When A15 W (+2.4% isotropic strain within the (110) plane) is calculated with GGA-PBEsol, the lowest zone-centre optic mode frequency (negative when imaginary) is 90.40 cm⁻¹. When In2Ga4TeS3Se2 (Cm) is calculated with rVV10, the compression modulus is 26 GPa. When Zn9Li (P4/mmm) is calculated with GGA-PBEsol (remark: without LO-TO splitting), the maximum zone-center phonon frequency (no LO-TO splitting) is 334 cm⁻¹. When ZnNiP (I4/mmm) (on the lattice of MgNiP) is calculated with LDA, the density of states N(E) averaged over approximately E_F ± 0.2 eV is 0.366 states/eV per atom.